DFT results

ZrTiMn4 (P-3m1), (10-10) surface, 8.3 Å film by hybrid DFT (HSE06) → N(E) within ~0.2 eV of E_F 0.628 states/eV per atom
orthorhombic Ga5 Rh6 Sc1(010) (Cmmm), 12.8 Å film by optB88-vdW → N(E) within ~0.2 eV of E_F 0.382 states/eV per atom
tetragonal N1 Nb1 Zr1(100) (P4/nmm), 8.2 Å film by DFT (r2SCAN) → N(E) within ~0.2 eV of E_F 0.650 states/eV per atom
Mn1 Ni2, (001) surface slab, about 11 Å thick ({100} on the underlying cubic axes), with Fe for the outermost Mn by DFT (PBEsol) → N(E) within ~0.2 eV of E_F 0.843 states/eV per atom, spin polarization near E_F -16.15 %, maximum atom-resolved spin moment 3.194 Bohr magnetons
Ti7Cr6 (R-3m), (10-11) surface, 4.1 Å film by DFT (LDA) → N(E) within ~0.2 eV of E_F 1.620 states/eV per atom
Co2 Ni1 Si3, (11-20) surface slab, about 8 Å thick ({110} on the underlying cubic axes), with Ir for the outermost Co by DFT (r2SCAN) → N(E) within ~0.2 eV of E_F 0.470 states/eV per atom
ScHfNi (Pnma), (001) surface, 7.6 Å film by r2SCAN+rVV10 → N(E) within ~0.2 eV of E_F 0.919 states/eV per atom
CsCl-type CaPd (Pm-3m) by DFT (PBEsol) → N(E) within ~0.2 eV of E_F 0.397 states/eV per atom
tetragonal Al1 Au5 Mg4(110) (P4/mmm), 9.2 Å film by DFT (PBEsol) → N(E) within ~0.2 eV of E_F 0.324 states/eV per atom
monoclinic Ag4 Ga5 Zn2(100) (C2/m), 9.5 Å film by DFT (PBEsol) → N(E) within ~0.2 eV of E_F 0.312 states/eV per atom
tetragonal Rh1 Ti2 (I4/mmm) by HSEsol → N(E) within ~0.2 eV of E_F 0.319 states/eV per atom, mean magnitude of the group velocity on the Fermi surface 5.477 10⁵ m/s
monoclinic As1 Mo2 P3(010) (Cm), 7.9 Å film by hybrid DFT (HSE06) → N(E) within ~0.2 eV of E_F 0.465 states/eV per atom
orthorhombic Ba1 Mg5 Pt2(010) (Immm), 12.2 Å film by DFT (LDA) → N(E) within ~0.2 eV of E_F 0.570 states/eV per atom
Mo5 Ti1 V6, (010) surface slab, about 13 Å thick ({110} on the underlying cubic axes), with W for the outermost V by hybrid DFT (HSE06) → N(E) within ~0.2 eV of E_F 0.723 states/eV per atom
tetragonal Ag3 La4 Pd1(110) (P4/mmm), 13.2 Å film by hybrid DFT (HSE06) (remark: doubtful) → N(E) within ~0.2 eV of E_F 0.696 states/eV per atom
orthorhombic Ca2 Cd1 Pt2(010) (Immm), 8.7 Å film by BEEF-vdW → N(E) within ~0.2 eV of E_F 0.473 states/eV per atom
Fe6Ga2Al (C2/m), (100) surface, 7.9 Å film by hybrid DFT (HSE06) (remark: doubtful: the cells may differ in a second way, such as a distortion that only some of them made, so their differences needn't come from the stated change) → N(E) within ~0.2 eV of E_F 0.302 states/eV per atom, spin polarization near E_F -16.13 %
monoclinic Au1 Sb1 Sn3(001) (P2₁/c), 5.9 Å film by BEEF-vdW (remark: doubtful) → N(E) within ~0.2 eV of E_F 0.573 states/eV per atom
monoclinic Al1 Au6 Y1(010) (C2/m), 10.8 Å film by DFT (PBEsol) (remark: doubtful) → N(E) within ~0.2 eV of E_F 0.317 states/eV per atom
rhombohedral Ga1 Pt3 Sc4 (R-3m) by DFT (PBEsol) → N(E) within ~0.2 eV of E_F 0.625 states/eV per atom, G_VRH 38.77 GPa, E_Hill 105.9 GPa, elastic constant C11 200.6 GPa, elastic constant C12 107.3 GPa, elastic constant C13 91.22 GPa
orthorhombic Bi2 La3 Te1 (Immm) by hybrid DFT (HSE06) → N(E) within ~0.2 eV of E_F 0.301 states/eV per atom
rhombohedral Bi1 Lu1 O2 (R-3m) by r2SCAN+D3(BJ) → N(E) within ~0.2 eV of E_F 0.113 states/eV per atom
tetragonal Ag4 Se5 Sn1 (I4/m) by HISS → N(E) within ~0.2 eV of E_F 0.266 states/eV per atom
tetragonal Al3 Cu1 Pd4(110) (P4/mmm), 4.3 Å film by hybrid DFT (HSE06) → N(E) within ~0.2 eV of E_F 0.328 states/eV per atom